{"formula": "orthorhombic chromium monoboride", "xc": "HSE12s", "remark": "without LO-TO splitting", "highest optical phonon frequency at Γ [1/cm]": 849}
{"formula": "Ca3Hf2O7", "sg": "I4/mmm, #139", "xc": "hybrid DFT (HSE06)", "remark": "without LO-TO splitting", "highest optical phonon frequency at Γ [1/cm]": 796}
{"formula": "HfZr2S3Se3", "sg": "P3m1, #156", "case": "in the TiZr2S3Se3 lattice", "xc": "rVV10", "remark": "without LO-TO splitting", "highest optical phonon frequency at Γ [1/cm]": 323}
{"formula": "CuInSiTe4", "sg": "I-4", "xc": "DFT (r2SCAN)", "remark": "without LO-TO splitting", "highest optical phonon frequency at Γ [1/cm]": 349}
{"formula": "Cd2Hg2ZnSe5", "sg": "R3m", "case": "-1.2% biaxial strain in the (10-10) plane", "xc": "Stillinger-Weber (force field)", "remark": "without LO-TO splitting", "highest optical phonon frequency at Γ [1/cm]": 315}
{"formula": "VPd3", "sg": "Pm-3m, #221", "xc": "DFT (r2SCAN)", "remark": "not the ground state; without LO-TO splitting", "highest optical phonon frequency at Γ [1/cm]": 211}
{"formula": "CoNiAgIr", "sg": "Pmm2, #25", "case": "+1% uniaxial deformation along [010], cell otherwise fixed", "xc": "DFT (r2SCAN)", "remark": "without LO-TO splitting", "highest optical phonon frequency at Γ [1/cm]": 234}
{"formula": "CaCoS2O8", "sg": "C2/m", "xc": "HISS", "remark": "without LO-TO splitting", "highest optical phonon frequency at Γ [1/cm]": 1311}
{"formula": "Sr2AgCd", "sg": "Amm2, #38", "case": "in the Sr2AgZn lattice", "xc": "hybrid DFT (HSE06)", "remark": "without LO-TO splitting", "highest optical phonon frequency at Γ [1/cm]": 125}
{"formula": "SnZn4Te2Se3", "sg": "Cm, #8", "xc": "PET-OMAD-S (machine-learned potential)", "remark": "without LO-TO splitting", "highest optical phonon frequency at Γ [1/cm]": 226}
{"formula": "CuAg", "sg": "P6/mmm, #191", "case": "in the CuIn lattice", "xc": "PET-OMat-S (machine-learned potential)", "remark": "without LO-TO splitting", "highest optical phonon frequency at Γ [1/cm]": 176}
{"formula": "As4S5", "sg": "P21/m", "case": "at 4 GPa", "xc": "r2SCAN+D3(BJ)", "remark": "without LO-TO splitting", "highest optical phonon frequency at Γ [1/cm]": 395}